DFT results

Q: What does PBEsol give for BaSb2SnZn in Cmc2_1, orthorhombic (pressure: 3 GPa)?
A: The mean density of states in a window of roughly ±0.2 eV centred on EF is 0.242 states/eV per atom.

Task: estimate the HSE06 result for Pd3Ti in I4/mmm, tetragonal.
Answer: mean density of states in a window of roughly ±0.2 eV centred on EF 0.297 states/eV per atom and mean Fermi speed 5.517 10⁵ m/s

Task: estimate the LDA result for IrPt4 in I4/m.
Answer: mean density of states in a window of roughly ±0.2 eV centred on EF 1.478 states/eV per atom

Q: What does PBEsol+SOC give for Ni7Pt in Fm-3m, cubic?
A: The mean density of states in a window of roughly ±0.2 eV centred on EF is 1.615 states/eV per atom, the largest atomic spin magnetic moment is 0.754 μ_B and the maximum on-site orbital magnetic moment (absolute value) is 0.083 μ_B.

Task: estimate the r2SCAN+rVV10 result for L12 zirconium trialuminide in Pm-3m, cubic.
Answer: mean density of states in a window of roughly ±0.2 eV centred on EF 0.433 states/eV per atom and mean Fermi speed 7.523 10⁵ m/s

Q: What does HSE06 give for NbTiCN in P-6m2 (on the lattice of NbMoCN)?
A: The mean density of states in a window of roughly ±0.2 eV centred on EF is 0.287 states/eV per atom.

Q: What does LDA (VWN) give for Al3MnRh2 in P4/mmm, tetragonal (biaxial ε∥ = +1.5%, (001) plane)?
A: The mean density of states in a window of roughly ±0.2 eV centred on EF is 0.469 states/eV per atom, the spin polarization ratio near the Fermi energy is -22.43 % and the largest atomic spin magnetic moment is 2.067 μ_B.

Task: estimate the HSE12s result for Heusler Cu2GdIn.
Answer: mean density of states in a window of roughly ±0.2 eV centred on EF 0.275 states/eV per atom, spin polarization ratio near the Fermi energy -14.51 % and largest atomic spin magnetic moment 7.117 μ_B

Q: What does HSE06 give for ordered Si0.5Sn0.5 in P3m1, trigonal (biaxial ε∥ = +1.2%, (10-10) plane)?
A: The mean density of states in a window of roughly ±0.2 eV centred on EF is 0.117 states/eV per atom.

Q: What does r2SCAN give for Al4NiPdRu4 in Amm2, orthorhombic (ε_[001] = -1.5%, uniaxial)?
A: The mean density of states in a window of roughly ±0.2 eV centred on EF is 0.989 states/eV per atom, the E_strain is 1.350 meV/atom and the applied uniaxial stress (σ > 0 for tension) is -2.271 GPa.

Q: What does WC give for ditantalum silicide in I4/mcm, tetragonal (+2.4% equibiaxial strain in (110), other strain components zero)?
A: The mean density of states in a window of roughly ±0.2 eV centred on EF is 0.577 states/eV per atom.

Task: estimate the r2SCAN+rVV10 result for Ag2InNi3 in R-3m, rhombohedral.
Answer: mean density of states in a window of roughly ±0.2 eV centred on EF 0.733 states/eV per atom

Task: estimate the LDA result for Ni3ZnC in Pm-3m.
Answer: mean density of states in a window of roughly ±0.2 eV centred on EF 0.932 states/eV per atom

Q: What does rMS-RPBEl give for Ir2MoZn in P4/mmm, tetragonal?
A: The mean density of states in a window of roughly ±0.2 eV centred on EF is 0.518 states/eV per atom and the mean Fermi speed is 6.284 10⁵ m/s.

Q: What does HSE06 give for Ti2MoGa in Fm-3m?
A: The mean density of states in a window of roughly ±0.2 eV centred on EF is 0.458 states/eV per atom and the mean Fermi speed is 4.516 10⁵ m/s.

Q: What does PBEsol give for Al2BaMg6 in P4/mmm, tetragonal (remark: doubtful)?
A: The mean density of states in a window of roughly ±0.2 eV centred on EF is 0.467 states/eV per atom.

Q: What does SCAN give for NbPd2 in Immm, orthorhombic?
A: The mean density of states in a window of roughly ±0.2 eV centred on EF is 0.592 states/eV per atom and the mean Fermi speed is 5.720 10⁵ m/s.

Task: estimate the r2SCAN-L result for LaZr3 in P4/mmm, tetragonal.
Answer: mean density of states in a window of roughly ±0.2 eV centred on EF 1.475 states/eV per atom and mean Fermi speed 3.085 10⁵ m/s

Task: estimate the rMS-RPBEl result for RuCoNiAl3 in P4mm (+2% biaxial strain in the (110) plane, other dimensions held).
Answer: mean density of states in a window of roughly ±0.2 eV centred on EF 0.363 states/eV per atom, E_strain 12.84 meV/atom and mean in-plane stress σ∥ (positive = tensile) 8.185 GPa

Q: What does vdW-DF-cx give for InPt5 in P-62m, hexagonal (biaxial ε∥ = -1.6%, (0001) plane)?
A: The mean density of states in a window of roughly ±0.2 eV centred on EF is 1.077 states/eV per atom, the E_strain is 8.440 meV/atom and the mean in-plane stress σ∥ (positive = tensile) is -5.554 GPa.

Task: estimate the MS-PBEl result for Al5Cu in P2/m, monoclinic.
Answer: mean density of states in a window of roughly ±0.2 eV centred on EF 0.369 states/eV per atom

Q: What does vdW-DF-cx give for AlIr2SiSr2 in P4mm, tetragonal (biaxial ε∥ = -3%, (001) plane) (remark: doubtful: it relaxed to a cell whose proportions differ from the given one's by over 8%)?
A: The mean density of states in a window of roughly ±0.2 eV centred on EF is 0.575 states/eV per atom, the E_strain is 24.41 meV/atom and the mean in-plane stress σ∥ (positive = tensile) is -5.698 GPa.

Q: What does r2SCAN+SOC give for ordered Hf0.75Zr0.25C in I4/mmm, tetragonal?
A: The mean density of states in a window of roughly ±0.2 eV centred on EF is 0.121 states/eV per atom.

Task: estimate the BEEF-vdW result for LaNZn in P4_2/mmc, tetragonal (in the unit cell of LaNiN).
Answer: mean density of states in a window of roughly ±0.2 eV centred on EF 0.688 states/eV per atom

Task: estimate the LAK result for AlAu6Pd in I4/mmm, tetragonal.
Answer: mean density of states in a window of roughly ±0.2 eV centred on EF 0.274 states/eV per atom

Q: What does SCAN give for Mg6RhIn2 in P-62m?
A: The mean density of states in a window of roughly ±0.2 eV centred on EF is 0.322 states/eV per atom.

Q: What does MS-B86bl give for AuCu4 in I4/mmm?
A: The mean density of states in a window of roughly ±0.2 eV centred on EF is 0.307 states/eV per atom.

Q: What does vdW-DF-C09 give for Ge5Pb3 in R3m, rhombohedral (in the unit cell of Sn3Ge5)?
A: The mean density of states in a window of roughly ±0.2 eV centred on EF is 0.204 states/eV per atom.

Q: What does LDA give for Zr3FeZn2 in P4/mmm?
A: The mean density of states in a window of roughly ±0.2 eV centred on EF is 0.601 states/eV per atom, the spin polarization ratio near the Fermi energy is 14.84 % and the largest atomic spin magnetic moment is 0.774 μ_B.

Q: What does SCAN give for SrCu4P2 in R-3m?
A: The mean density of states in a window of roughly ±0.2 eV centred on EF is 0.203 states/eV per atom.

Task: estimate the PBEsol result for CSc3 in R-3c, rhombohedral.
Answer: mean density of states in a window of roughly ±0.2 eV centred on EF 1.374 states/eV per atom, arithmetic mean of the Voigt and Reuss shear moduli 43.78 GPa, Hill Young's modulus EH 112.0 GPa, C11 146.3 GPa, C12 55.06 GPa and C13 44.98 GPa

Task: estimate the r2SCAN+rVV10+SOC result for Y2Zn in I4/mcm, tetragonal.
Answer: mean density of states in a window of roughly ±0.2 eV centred on EF 1.492 states/eV per atom